rVV10 gives C12H6N2O2S (space group P21/c) (at 6 GPa) (remark: doubtful: the cell isn't fully relaxed) a CBM effective mass of 3.22 mₑ.
vdW-DF predicts that triclinic CaMgMo2N6 (space group P1) (under biaxial strain of -1% in the (010) plane) (remark: doubtful: the gap is so narrow that the bands may be inverted) has a CBM effective mass of 0.76 mₑ.
r2SCAN+rVV10 predicts that triclinic C5H9Br4Hg2NO2 (space group P1) has a CBM effective mass of 0.85 mₑ.
sX-LDA gives rhombohedral RbLaS2 (space group R-3m) a CBM effective mass of 0.55 mₑ.
r²SCAN predicts that triclinic MgCdHg4S2Se4 (space group P1) has a CBM effective mass of 0.04 mₑ.
GGA-PBEsol gives β-Lu2Si2O7 a CBM effective mass of 0.46 mₑ.
r²SCAN predicts that Cd6S2SeTe3 (space group Cm) (-1% biaxial strain in the (001) plane) has a CBM effective mass of 0.10 mₑ.
DFT-LDA gives rhombohedral ZnGa2SnO6 (space group R3) (+3% strain applied along the [11-20] axis) a CBM effective mass of 0.20 mₑ.
PBEsol+D3(BJ) predicts that trigonal ordered Ga0.875Al0.125S (space group P3m1) has a CBM effective mass of 0.66 mₑ.
r2SCAN+rVV10 gives trigonal ordered W0.5Mo0.5S0.25Se1.75 (space group P3m1) (under biaxial strain of +1.5% in the (0001) plane) a CBM effective mass of 0.63 mₑ.
GGA-PBEsol gives Pb4ZnS5 (space group R-3m) (on the lattice of Pb4CdS5) (remark: doubtful: the gap is so narrow that the bands may be inverted) a CBM effective mass of 0.24 mₑ.
HSE predicts that hexagonal CsAs4N3O6 (space group P6/mmm) has a CBM effective mass of 0.43 mₑ.
r2SCAN+rVV10 gives trigonal Sr3Mg2Ag2As4 (space group P-3m1) (remark: doubtful) a CBM effective mass of 0.06 mₑ.
r²SCAN predicts that rhombohedral ZnAlPSe (space group R3m) has a CBM effective mass of 0.36 mₑ.
PBEsol+D3(BJ) predicts that monoclinic K2H2Te (space group C2/c) has a CBM effective mass of 0.47 mₑ.
GGA-PBEsol gives KInF3 (space group R3) a CBM effective mass of 0.70 mₑ.